According to ωB97M-V//ωB97X-D3(BJ), the gas-phase dissociation borazine → H5B3N3 (SMILES [B]1NBNBN1) + H (remark: not checked against measurements) has a BDE at 0 K of 4.66 eV. At the r²SCAN-D4//ωB97X-D3(BJ) level, the gas-phase dissociation NMe3 → CH2NMe2 + H (parent molecule: trimethylamine) (remark: not checked against measurements) shows a BDE at 0 K of 3.69 eV. At the r²SCAN-D4//ωB97X-D3(BJ) level, the gas-phase dissociation ZrEtCl3 → ZrCl3 + C2H5 (remark: not checked against measurements) shows a BDE at 0 K of 2.64 eV. According to PBE0-D3(BJ)//ωB97X-D3(BJ), the gas-phase dissociation MoFCl3 → MoCl3 + F (remark: not checked against measurements) has a BDE at 0 K of 4.56 eV. At the ωB97M-V//ωB97X-D3(BJ) level, the gas-phase dissociation PhPO3H2 → C6H6O2P (SMILES O=[P](O)c1ccccc1) + OH (parent molecule: phenylphosphonic acid) (remark: not checked against measurements) shows a BDE at 0 K of 5.07 eV. According to B2GP-PLYP-D3(BJ)//ωB97X-D3(BJ), the removal of one fluorine atom from an isolated WHF₅ molecule to leave WHF₄ (remark: not checked against measurements) has a BDE at 0 K of 4.33 eV. At the PBE0-D3(BJ)//ωB97X-D3(BJ) level, the gas-phase dissociation GaH2Br → GaHBr + H (remark: not checked against measurements) shows a BDE at 0 K of 3.14 eV. At the r²SCAN-D4//ωB97X-D3(BJ) level, the gas-phase dissociation MoO2Cl(NMe2) → MoO2Cl + NMe2 (remark: not checked against measurements) shows a BDE at 0 K of 3.63 eV. At the ωB97M-V//ωB97X-D3(BJ) level, the gas-phase dissociation C5Me5 → C10H14 (SMILES C=C1C(C)=C(C)C(C)=C1C) + H (parent molecule: pentamethylcyclopentadienyl radical) (remark: not checked against measurements) shows a BDE at 0 K of 2.22 eV. At the PBE0-D3(BJ)//ωB97X-D3(BJ) level, the removal of one chlorine atom from an isolated SnHCl molecule to leave SnH (remark: not checked against measurements) shows a BDE at 0 K of 3.84 eV. At the PBE0-D3(BJ)//ωB97X-D3(BJ) level, the gas-phase dissociation LaCl3(SMe2) → LaCl2(SMe2) + Cl (remark: not checked against measurements) shows a BDE at 0 K of 5.52 eV. According to B2GP-PLYP-D3(BJ)//ωB97X-D3(BJ), the gas-phase dissociation Si(CH2SiMe3)F3 → Si(CH2SiMe3)F2 + F (remark: not checked against measurements) has a BDE at 0 K of 6.97 eV. At the PBE0-D3(BJ)//ωB97X-D3(BJ) level, the removal of one fluorine atom from an isolated WF₅(NCO) molecule to leave WF₄(NCO) (remark: not checked against measurements) shows a BDE at 0 K of 4.77 eV. According to r²SCAN-D4//ωB97X-D3(BJ), the gas-phase dissociation AlF3(NCMe) → AlF2(NCMe) + F (NCMe: acetonitrile) (remark: not checked against measurements) has a BDE at 0 K of 6.98 eV. According to B2GP-PLYP-D3(BJ)//ωB97X-D3(BJ), the gas-phase dissociation Sn(vinyl) → Sn + C2H3 (remark: not checked against measurements; an atom's spin-orbit lowering may be too small) has a BDE at 0 K of 2.69 eV. At the PBE0-D3(BJ)//ωB97X-D3(BJ) level, the gas-phase dissociation NMe → N + CH3 (remark: not checked against measurements) shows a BDE at 0 K of 3.33 eV.